Ti4SnC2Bi (No. 187) / DFT (r2SCAN) / reflectance trough wavelength 460 nm / reflectivity at the dip 43 %
ScZrPd2 (No. 123) / DFT (r2SCAN) / real dielectric function ε_1(633 nm) -7.3 / imaginary permittivity ε″ at 633 nm 6.7
AgCrSnSe2S2 (Imm2), 119Sn Mössbauer spectrum / DFT (r2SCAN) / Sn Mössbauer isomer shift with respect to CaSnO3 or SnO2 1.45 mm/s / tin quadrupole splitting Δ 0.30 mm/s / principal component of the electric field gradient at the tin site -3.51 ×10²¹ V/m² / Sn quadrupolar asymmetry parameter η_Q 0.30
ErAcO3 (No. 62) / DFT (r2SCAN) / electron band mass 0.36 m0
LaMo2SbO9 (No. 15) / DFT (r2SCAN) / electron effective mass at 14° from the a axis 3.2 m0 / electron effective mass at 14° from the normal to the ab plane 3.7 m0 / m_e* along b 6.3 m0
Sc2ZrSnC (P4/mmm) / DFT (r2SCAN) / K_0 119 GPa
C13H7ClN2O2 (No. 2) / DFT (r2SCAN) / r2SCAN-calculated gap in the absence of spin-orbit effects 2.68 eV
PdCu4Al5 (P4/mmm) / DFT (r2SCAN) (remark: metallic, and in good metals electrons carry most of the heat) / ratio of bulk modulus to shear modulus 2.88 / speed of sound (longitudinal) 5.71 km s⁻¹ / transverse acoustic velocity 2.78 km s⁻¹ / average sound velocity 3.13 km s⁻¹ / Debye temp. 394 K / κ_L,min 1.1 W m⁻¹ K⁻¹
V2IrAl (No. 216) / r2SCAN+SOC / net spin magnetization 0.42 T
Sc4RhAl (No. 216) / DFT (r2SCAN) / reflectance at 450 nm 50 % / reflectance at 550 nm 57 % / reflectance at 633 nm 53 % / reflectance at 650 nm 52 %
NaFeAmWO6 (P21) / r2SCAN+U / average QTAIM atomic volume of Na 8.3 Å3 / average QTAIM atomic volume of Fe 9.3 Å3 / average QTAIM atomic volume of Am 16.4 Å3 / average QTAIM atomic volume of W 8.7 Å3 / average QTAIM atomic volume of O 12.9 Å3
Ti2RhPdCu2Al2 (No. 115) / DFT (r2SCAN) / atomic volume 14.0 Å³/atom